Computed values

1. hexagonal As1 Ba2 Br2 Cs1 (No. 187), +0.75% (0001) biaxial strain: HSE06 calculated band gap Eg 1.52 eV
2. rhombohedral Pb1 Te2 Zn1 (No. 166): MACE-MPA-0 (machine-learned potential) bulk modulus B0 45 GPa
3. hexagonal Ni1 O1 (No. 194): r2SCAN net magnetic moment μ 0.00 Bohr magnetons per atom
4. Si2GeSn (P-4m2): HSE06 calculated band gap Eg 0.70 eV